MoRh₂Zn (P4/mmm, no. 123)
functional: BLYP
near-Fermi-level density of states (DOS, window half-width ≈ 0.4 eV): 0.620 states/eV per atom

Ta₃Sn (P4/mmm, no. 123), neutral tin antisite on the tantalum site (SnTa) (site 2 of 2), 32-atom cell
functional: DFT (PBEsol)
near-Fermi-level density of states (DOS, window half-width ≈ 0.4 eV): 0.642 states/eV per atom

Sc₂Sn₃Bi (I4₁/amd, no. 141)
functional: DFT (PBEsol)
near-Fermi-level density of states (DOS, window half-width ≈ 0.4 eV): 0.492 states/eV per atom

Ti₃AlC (Pm3̄m, no. 221), aluminum-site zinc (ZnAl), 1 in 8
functional: DFT (PBEsol)
near-Fermi-level density of states (DOS, window half-width ≈ 0.4 eV): 0.633 states/eV per atom

β-WP₂, tungsten-site aluminum (AlW), 25% Al
functional: DFT (PBEsol)
near-Fermi-level density of states (DOS, window half-width ≈ 0.4 eV): 0.290 states/eV per atom

Hf₆NbC₇ (R3̄m, no. 166), neutral interstitial oxygen (Oᵢ), 42-atom cell
functional: DFT (r2SCAN)
near-Fermi-level density of states (DOS, window half-width ≈ 0.4 eV): 0.180 states/eV per atom

Hf₈C₄N (R3̄m, no. 166)
functional: DFT (PBEsol)
remark: doubtful: the average over energy may be far from the value at the Fermi level itself, and can even change the other way
near-Fermi-level density of states (DOS, window half-width ≈ 0.4 eV): 0.350 states/eV per atom

MgZrGa2 (P4/mmm), neutral Zr-on-Mg antisite, 32-atom cell
functional: hybrid DFT (HSE06)
near-Fermi-level density of states (DOS, window half-width ≈ 0.4 eV): 0.309 states/eV per atom

Ru₂Cl₅I (Amm2, no. 38), neutral vacancy on the ruthenium sublattice (VRu), 32-atom cell
functional: rVV10
near-Fermi-level density of states (DOS, window half-width ≈ 0.4 eV): 0.864 states/eV per atom

BaPt4Si4 (I4/m), Cs substituting for Ba, 1 in 4
functional: DFT (PBEsol)
near-Fermi-level density of states (DOS, window half-width ≈ 0.4 eV): 0.245 states/eV per atom

Ir4Pt2Al3Co3 (I4/mmm)
functional: DFT (PBEsol)
near-Fermi-level density of states (DOS, window half-width ≈ 0.4 eV): 0.970 states/eV per atom
spin polarization P close to the Fermi level: -13.57 %
Voigt–Reuss–Hill shear modulus: 110.7 GPa
Young's modulus (Voigt–Reuss–Hill average): 289.9 GPa
highest phonon frequency at q = 0 for the cell used in the calculation: 356.0 cm^-1
maximum local spin moment: 1.669 Bohr magnetons

TaWCr4 (F-43m), neutral Ta vacancy, 24-atom cell
functional: SCAN+rVV10
near-Fermi-level density of states (DOS, window half-width ≈ 0.4 eV): 0.835 states/eV per atom

Hf2MoN3 (P-6m2)
functional: HISS
near-Fermi-level density of states (DOS, window half-width ≈ 0.4 eV): 0.349 states/eV per atom

BaAg₂InSe₄ (I4̄2m, no. 121), neutral vacancy on the selenium sublattice (VSe), 32-atom cell
functional: mBEEF
near-Fermi-level density of states (DOS, window half-width ≈ 0.4 eV): 0.201 states/eV per atom

Cu₃SbS₄ (Pmn2₁, no. 31), antimony-site sodium (NaSb), 1 in 4
functional: HSEsol
near-Fermi-level density of states (DOS, window half-width ≈ 0.4 eV): 0.339 states/eV per atom

YCu₆O₈Cl (Fm3̄m, no. 225), copper-site zinc (ZnCu), 1 in 12
functional: DFT (PBEsol)
near-Fermi-level density of states (DOS, window half-width ≈ 0.4 eV): 0.424 states/eV per atom

Sn₃Ge₈Si₃ (Cm, no. 8)
functional: DFT (LDA)
near-Fermi-level density of states (DOS, window half-width ≈ 0.4 eV): 0.077 states/eV per atom

TaWSi (Pnma), Nb substituting for Ta, 1 in 8
functional: hybrid DFT (HSE06)
near-Fermi-level density of states (DOS, window half-width ≈ 0.4 eV): 0.482 states/eV per atom

Ge7Si4C3 (Cm), Sn substituting for C (site 1 of 3), 1 in 9
functional: DFT (LDA)
near-Fermi-level density of states (DOS, window half-width ≈ 0.4 eV): 0.067 states/eV per atom

Ag₅Cu₃ (Pmm2, no. 25), silver-site gold (AuAg) (next to 7 Ag and 6 Cu), 1 in 20
functional: DFT (LDA)
near-Fermi-level density of states (DOS, window half-width ≈ 0.4 eV): 0.276 states/eV per atom

V₃CrSnTe₈ (R3m, no. 160)
functional: optPBE-vdW
near-Fermi-level density of states (DOS, window half-width ≈ 0.4 eV): 0.448 states/eV per atom
spin polarization P close to the Fermi level: 61.98 %
maximum local spin moment: 3.061 Bohr magnetons

NbPtS2Te2, sheet
functional: rSCAN
near-Fermi-level density of states (DOS, window half-width ≈ 0.4 eV): 0.472 states/eV per atom

W₂Ru₅Co (Amm2, no. 38)
functional: hybrid DFT (HSE06)
near-Fermi-level density of states (DOS, window half-width ≈ 0.4 eV): 0.615 states/eV per atom

Ni3Cu (C2/m), Zn substituting for Cu, 1 in 9
functional: DFT (PBEsol)
near-Fermi-level density of states (DOS, window half-width ≈ 0.4 eV): 1.274 states/eV per atom
spin polarization P close to the Fermi level: -53.91 %
maximum local spin moment: 0.662 Bohr magnetons